DFT results

## tetragonal HfMoNiZr (P4mm, #99)
HSE results
lowest optical phonon frequency at Γ (imaginary shown as negative): 61.83 cm-1

## cubic titanium trialuminide, biaxially strained by +0.5% in the (001) plane
r²SCAN results
mean density of states in a window of roughly ±0.2 eV centred on EF: 0.555 states/eV per atom
average Fermi velocity: 5.383 10⁵ m/s
E(ε) − E(0): 0.594 meV per atom
direction-averaged in-plane stress σip (positive for tension): 1.178 GPa